Computed values

Crystal & Symmetry & System & Method & Remark & Result & observed \\
\hline
4H-SiC & - & As-vacancy pair (As$_\text{Si}$–v$_\text{C}$), hk configuration, Si(h) and C(k) sites, total magnetic moment 0 μ_B for q = +3 and 1 μ_B for q = +2 & DFT-r2SCAN & the pair isn't bound at some charges; this method missed its lab check & (3+/2+) thermodynamic transition level above the valence band edge 0.31 eV; (3+/2+) thermodynamic transition level below the conduction band edge 2.30 eV & - \\
cubic Cu$_2$O & Pn$\bar{3}$m, No. 224 & H dopant on an O site (H$_\text{O}$) & r2SCAN with HSE06 band edges & spin-orbit coupling matters here, and is left out; the carriers probably lie mostly on the host's atoms; this method missed its lab check & (+/0) thermodynamic transition level above the valence band edge 1.14 eV; (+/0) thermodynamic transition level below the conduction band edge 0.90 eV; (0/-) thermodynamic transition level above the valence band edge 1.65 eV; (0/-) thermodynamic transition level below the conduction band edge 0.38 eV & - \\
zinc-blende GaP & F-43m & C on Ga's site & DD-RSH-CAM & this method missed its lab check & (+/0) thermodynamic transition level above the valence band edge 1.23 eV; (+/0) thermodynamic transition level below the conduction band edge 1.08 eV; (0/-) thermodynamic transition level above the valence band edge 1.50 eV; (0/-) thermodynamic transition level below the conduction band edge 0.81 eV & GaP (F-43m): defect level above the valence band = 0.054 eV (for C, acceptor) \\
beta-Ga$_2$O$_3$ & - & Co dopant on a Ga site (Co$_\text{Ga}$), lowest-energy configuration for each charge state & DD-r2SCAN & the spin is unsure; not checked against measurements & (0/-) thermodynamic transition level above the valence band edge 3.04 eV; pressure coefficient of ε(0/-1) − E$_V$ 42 meV/GPa; pressure coefficient of the energy separation from the (0/-1) level up to the CBM 3 meV/GPa & - \\
monoclinic InGaZnO$_4$ & P2/m, No. 10 & Li dopant on a Zn site (Li$_\text{Zn}$), no cation disorder, lowest-energy defect geometry at each charge & HSEsol & not checked against measurements & (0/-) thermodynamic transition level above the valence band edge 0.50 eV; pressure coefficient of ε(0/-1) − E$_V$ -17 meV/GPa; pressure coefficient of the energy separation from the (0/-1) level up to the CBM 40 meV/GPa & - \\
O_Bi point defect in suspended monolayer BiOCl & - & - & r2SCAN+rVV10 & the carrier is lower when delocalised; the same atoms are lower as another defect; one charge is never the lowest in HSE06 (negative U); such values missed their lab check & (2+/+) thermodynamic transition level above the valence band edge -0.01 eV; (2+/+) thermodynamic transition level below the conduction band edge 3.21 eV; ε(+2/+1) − E$_{vac}$ -7.72 eV & - \\
B-Ta$_2$O$_5$ & - & interstitial Cr (Cr$_\text{i}$) & DFT-HSE06 & a lower state may be missing; less sure for a partly filled d or f shell; the host's gap is unsure; this method missed its lab check & (5+/4+) thermodynamic transition level above the valence band edge 0.61 eV; (5+/4+) thermodynamic transition level below the conduction band edge 4.15 eV; (4+/3+) thermodynamic transition level above the valence band edge 1.18 eV; (4+/3+) thermodynamic transition level below the conduction band edge 3.58 eV; (3+/2+) thermodynamic transition level above the valence band edge 4.23 eV; (3+/2+) thermodynamic transition level below the conduction band edge 0.53 eV & - \\
monoclinic ordered Sc$_{0.125}$Al$_{0.875}$N & Cm, No. 8 & As dopant on a N site (As$_\text{N}$), ordered compound, not a random alloy, Wyckoff site 2a, 4 × Al at d$_{avg}$ = 1.94 Å & DD-RSH-CAM & - & (+/0) thermodynamic transition level above the valence band edge 1.85 eV; (+/0) thermodynamic transition level below the conduction band edge 4.17 eV & - \\
LiNbO3-type LiTaO$_3$ & - & Na dopant on a Li site (Na$_\text{Li}$) & DFT-HSE06 & the carriers may be the host's own; a charge may not be stable; the host's gap is unsure & (4+/3+) thermodynamic transition level above the valence band edge 0.61 eV; (4+/3+) thermodynamic transition level below the conduction band edge 4.88 eV & - \\
beta-MoSi$_2$ & - & B dopant on a Si site (B$_\text{Si}$) & HSE06 + a hydrogenic model with r2SCAN's band mass & an unsure finite-size correction; this method missed its lab check & (0/-) thermodynamic transition level above the valence band edge 0.00 eV; (0/-) thermodynamic transition level below the conduction band edge 0.54 eV & - \\
vacant Ga site in freestanding monolayer GaS & - & - & r2SCAN+rVV10+SOC & one charge is never the lowest in HSE06 (negative U); such values missed their lab check & (+/0) thermodynamic transition level above the valence band edge 0.52 eV; (+/0) thermodynamic transition level below the conduction band edge 2.28 eV; ε(+1/0) − E$_{vac}$ -5.97 eV; (0/-) thermodynamic transition level above the valence band edge 0.72 eV; (0/-) thermodynamic transition level below the conduction band edge 2.09 eV; ε(0/-1) − E$_{vac}$ -5.77 eV & - \\
Cu on Zr's site in free-standing monolayer 1T-ZrS2 & - & - & dielectric-dependent range-separated hybrid r2SCAN & such values missed their lab check & (0/-) thermodynamic transition level above the valence band edge 1.52 eV; (0/-) thermodynamic transition level below the conduction band edge 1.34 eV; ε(0/-1) − E$_{vac}$ -5.99 eV; (-/2-) thermodynamic transition level above the valence band edge 1.67 eV; (-/2-) thermodynamic transition level below the conduction band edge 1.19 eV; ε(-1/-2) − E$_{vac}$ -5.84 eV & - \\
cubic Sc$_2$O$_3$ & - & Ti dopant on a Sc site (Ti$_\text{Sc}$), Wyckoff 8a site, 6-fold coordinated by O, mean neighbour distance 2.12 Å & DFT-HSE06 & less sure for a partly filled d or f shell; the host's gap may be too narrow; this method missed its lab check & (+/0) thermodynamic transition level above the valence band edge 3.71 eV; (+/0) thermodynamic transition level below the conduction band edge 2.00 eV; (0/-) thermodynamic transition level above the valence band edge 5.38 eV; (0/-) thermodynamic transition level below the conduction band edge 0.33 eV & - \\
periclase (MgO) & - & Sn dopant on a Mg site (Sn$_\text{Mg}$), lowest-energy configuration for each charge state & DFT-r2SCAN & not checked against measurements & (2+/0) thermodynamic transition level above the valence band edge 3.71 eV; pressure coefficient of ε(+2/0) − E$_V$ 27 meV/GPa; pressure coefficient of the energy separation from the (+2/0) level up to the CBM 35 meV/GPa & - \\
Zr on Se's site in free-standing monolayer 1T-ZrSe2 & - & - & r2SCAN+rVV10 & the carrier is lower when delocalised; such values missed their lab check & (-/2-) thermodynamic transition level above the valence band edge 1.26 eV; (-/2-) thermodynamic transition level below the conduction band edge -0.42 eV; ε(-1/-2) − E$_{vac}$ -4.73 eV & - \\
single Sc atom adsorbed on a suspended 2H-WS$_2$ monolayer & - & - & r2SCAN+rVV10 & such values missed their lab check & (2+/+) thermodynamic transition level above the valence band edge 0.07 eV; (2+/+) thermodynamic transition level below the conduction band edge 1.90 eV; ε(+2/+1) − E$_{vac}$ -5.88 eV; (+/0) thermodynamic transition level above the valence band edge 1.38 eV; (+/0) thermodynamic transition level below the conduction band edge 0.60 eV; ε(+1/0) − E$_{vac}$ -4.58 eV & - \\
Ni on Pt's site in free-standing monolayer 1T-PtS2 & - & - & rev-vdW-DF2 & such values missed their lab check & (0/-) thermodynamic transition level above the valence band edge 1.75 eV; (0/-) thermodynamic transition level below the conduction band edge 0.01 eV; ε(0/-1) − E$_{vac}$ -4.81 eV; (-/2-) thermodynamic transition level above the valence band edge 2.82 eV; (-/2-) thermodynamic transition level below the conduction band edge -1.06 eV; ε(-1/-2) − E$_{vac}$ -3.75 eV & - \\
C on B's site beside P on N's site in free-standing monolayer h-BN & - & - & rev-vdW-DF2 & such values missed their lab check & (+/0) thermodynamic transition level above the valence band edge 1.78 eV; ε(+1/0) − E$_{vac}$ -4.19 eV; (0/-) thermodynamic transition level above the valence band edge 4.43 eV; ε(0/-1) − E$_{vac}$ -1.54 eV & - \\
α-BeO & - & Ru dopant on a Be site (Ru$_\text{Be}$) & G₀W₀@r2SCAN + r2SCAN relaxation energies & less sure for a partly filled d or f shell; an unsure finite-size correction; the host's gap may be too narrow; not converged with the cell's size; not checked against measurements & (2+/+) thermodynamic transition level above the valence band edge 3.19 eV; (3-/4-) thermodynamic transition level above the valence band edge 9.78 eV & - \\
beta-Si$_3$N$_4$ & - & Br dopant on a N site (Br$_\text{N}$), 2c site, 3-fold coordinated by silicon, average site–Si distance 1.73 Å & r2SCAN with HSE06 band edges & the host's gap may be too narrow & (2+/+) thermodynamic transition level above the valence band edge 2.39 eV; (2+/+) thermodynamic transition level below the conduction band edge 3.38 eV; (+/0) thermodynamic transition level above the valence band edge 3.16 eV; (+/0) thermodynamic transition level below the conduction band edge 2.61 eV & - \\
Bi_Ga point defect in suspended monolayer GaSe & - & - & r2SCAN+rVV10+SOC & such values missed their lab check & (2+/+) thermodynamic transition level above the valence band edge -0.27 eV; (2+/+) thermodynamic transition level below the conduction band edge 2.84 eV; ε(+2/+1) − E$_{vac}$ -6.33 eV; (+/0) thermodynamic transition level above the valence band edge 0.43 eV; (+/0) thermodynamic transition level below the conduction band edge 2.14 eV; ε(+1/0) − E$_{vac}$ -5.63 eV & - \\
wurtzite AlN & P6$_3$mc, No. 186 & Si dopant on a N site (Si$_\text{N}$), net magnetization 1 μB (q = +4), 2 μB (q = +3) & HISS & it has rearranged away from the named sites; one charge is never the lowest (negative U); an unsure charge correction; this method missed its lab check & (4+/3+) thermodynamic transition level above the valence band edge 1.55 eV; (4+/3+) thermodynamic transition level below the conduction band edge 5.07 eV & - \\
an adatom of S on free-standing monolayer TiS3 & - & - & r2SCAN+rVV10 & such values missed their lab check & (+/0) thermodynamic transition level above the valence band edge 0.07 eV; (+/0) thermodynamic transition level below the conduction band edge 0.45 eV; ε(+1/0) − E$_{vac}$ -5.52 eV & - \\
diamond cubic Si & - & S-Sn pair (S$_\text{Si}$–Sn$_\text{Si}$), net magnetization 1 μB (q = +1), 0 μB (q = 0) & DFT-HSE06 & - & (+/0) thermodynamic transition level above the valence band edge 0.96 eV; (+/0) thermodynamic transition level below the conduction band edge 0.18 eV & - \\
orthorhombic ordered Hf$_{0.5}$Zr$_{0.5}$O$_2$ & Cmmm, No. 65 & interstitial Ti (Ti$_\text{i}$) & G₀W₀@r2SCAN + r2SCAN relaxation energies & a lower state may be missing; less sure for a partly filled d or f shell; the host's gap may be too narrow; not converged with the cell's size; not checked against measurements & (3+/2+) thermodynamic transition level above the valence band edge 3.75 eV; (2+/+) thermodynamic transition level above the valence band edge 4.49 eV & - \\
ferroelectric orthorhombic HfO$_2$ & - & N dopant on an O site (N$_\text{O}$), Wyckoff 4a site, coordinated by 3 Hf and 1 O, mean neighbour distance 2.21 Å & DD-RSH-CAM & an unsure finite-size correction; the carriers may be the host's own; a charge may not be stable; this method missed its lab check & (5+/4+) thermodynamic transition level above the valence band edge 0.66 eV; (5+/4+) thermodynamic transition level below the conduction band edge 6.45 eV & - \\
sapphire (Al$_2$O$_3$) & - & interstitial Ag (Ag$_\text{i}$) & G₀W₀@r2SCAN + r2SCAN relaxation energies & a lower state may be missing; the guest may have taken a host atom's site; less sure for a partly filled d or f shell; the host's gap may be too narrow; not converged with the cell's size; not checked against measurements & (2+/+) thermodynamic transition level above the valence band edge 3.09 eV & - \\
2H-MoS$_2$ & P6$_3$/mmc, No. 194 & interstitial Ru (Ru$_\text{i}$) & DFT-HSE06 & a lower state may be missing; less sure for a partly filled d or f shell; a charge may not be stable; this method missed its lab check & (-/2-) thermodynamic transition level above the valence band edge 1.28 eV; (-/2-) thermodynamic transition level below the conduction band edge 0.17 eV & - \\
Os substituting for Mo in free-standing monolayer 2H-MoTe$_2$ & - & - & DFT-HSE06 & such values missed their lab check & (2+/+) thermodynamic transition level above the valence band edge -0.14 eV; (2+/+) thermodynamic transition level below the conduction band edge 1.71 eV; ε(+2/+1) − E$_{vac}$ -5.36 eV; (+/0) thermodynamic transition level above the valence band edge 0.47 eV; (+/0) thermodynamic transition level below the conduction band edge 1.10 eV; ε(+1/0) − E$_{vac}$ -4.74 eV & - \\
B-Nb$_2$O$_5$ & C2/c, No. 15 & interstitial Ta (Ta$_\text{i}$) & DFT-HSE06 & not converged with the cell's size; a lower state may be missing; spin-orbit coupling matters here, and is left out; less sure for a partly filled d or f shell; a charge may not be stable; the host's gap is unsure; the guest may have taken a host atom's site; this method missed its lab check & (2+/+) thermodynamic transition level above the valence band edge 3.62 eV; (2+/+) thermodynamic transition level below the conduction band edge 0.56 eV & - \\
rutile (TiO$_2$) & - & C dopant on an O site (C$_\text{O}$) & r2SCAN with HSE06 band edges & a charge may not be stable; an unsure finite-size correction; the host's gap is unsure & (6+/2-) thermodynamic transition level above the valence band edge 2.63 eV; (6+/2-) thermodynamic transition level below the conduction band edge 0.75 eV & - \\
w-InN & - & S dopant on a N site (S$_\text{N}$) & r2SCAN with HSE06 band edges + a hydrogenic model with r2SCAN's band mass & an unsure finite-size correction; this method missed its lab check & (+/0) thermodynamic transition level above the valence band edge 0.67 eV; (+/0) thermodynamic transition level below the conduction band edge 0.01 eV & - \\